DFT results

Within HSE12, a film with its surfaces parallel to the (110) planes of WIr (approximately 8 Å thick, {100} in cubic notation, with platinum replacing the outermost iridium) is found to have a D(E) averaged from about 0.2 eV below to about 0.2 eV above EF of 0.369 states/eV per atom.
YRu4P12 (Im-3, No. 204) was studied in PBEsol, where its D(E) averaged from about 0.4 eV below to about 0.4 eV above EF equals 0.175 states/eV per atom.
Within HSEsol, a neutral missing arsenic atom (4-fold site) in Sr2Pd4As3 (C2, No. 5) (cell size N_atoms = 36) is found to have a D(E) averaged from about 0.4 eV below to about 0.4 eV above EF of 0.301 states/eV per atom.
Within PBEsol, a (11-20)-oriented Na4HgP2 surface (R-3m, No. 166) (7.5 Å slab) is found to have an E_vac − E_VBM of 3.52 eV.